Calculated properties

[PET-OMat-S (machine-learned potential)] orthorhombic Hf2ZrTaO8 (Amm2), ε_[010] = -4.5%, uniaxial: energy relative to the unstrained cell = 16.21 meV/atom, uniaxial stress, positive in tension = -10.41 GPa
[PBE] monoclinic PbZn3Se2Te2 (Pm): mean electron mass = 0.35 electron masses
[PBEsol] orthorhombic AuCuSb (Pmm2): volume = 18 Å³ per atom
[PBEsol] orthorhombic GeSi11 (Pmm2): bulk modulus = 92 GPa
[PBEsol] WTiSi2 (Pmc21), -0.75% uniaxial strain along [010]: volume = 14 Å³ per atom
[GFN1-xTB (tight binding)] hexagonal NbWS2Se2 (P-6m2), ε_[11-20] = +3%, uniaxial: calculated band gap = 0.0 eV
[r2SCAN] rhombohedral Ca3FeGaO6 (R-3c): net moment = 0.0 μB per atom
[r2SCAN] tetragonal FeCo2Ni (P4/mmm): density of states within about 0.2 eV of the Fermi level = 0.743 states/eV per atom, spin polarisation near the Fermi level = -60.07 %, largest spin moment on one atom = 2.944 μB
[PBEsol] orthorhombic YBi2 (Cmce): lowest optical phonon at the zone centre (negative if imaginary) = 13.47 cm⁻¹
[PBEsol] hexagonal HfN (P6_3/mmc), (0001) plane strained biaxially by +3%: strain normal to the (0001) plane = -1.273 %
[PBEsol] tetragonal BaMoSe4 (I4_1/a) (remark: doubtful): mean electronic relative permittivity = 9.648, long-wavelength refractive index (mean over directions) = 3.106
[PBEsol] ScBiSe2Te, sheet: calculated smallest direct gap = 1.625 eV